Computed values

Task: estimate the r²SCAN+rVV10 result for K2NaAs (space group P63/mmc).
Answer: electron DOS effective mass 0.15 m₀, conduction-band effective DOS at 300 K 1.5e+18 per cm³, gap to the next-higher conduction band 2.10 eV, hole effective mass mp* 2.5 m₀, DOS effective mass m*_DOS (holes) 3.9 m₀ and NV (300 K) 1.9e+20 per cm³

Task: estimate the r2SCAN result for rhombohedral Al2SnO(BO3)2 (space group R32).
Answer: electron DOS effective mass 4.4 m₀, conduction-band effective DOS at 300 K 2.3e+20 per cm³, gap to the next-higher conduction band 0.64 eV, hole effective mass mp* 6.9 m₀, DOS effective mass m*_DOS (holes) 16 m₀ and NV (300 K) 1.5e+21 per cm³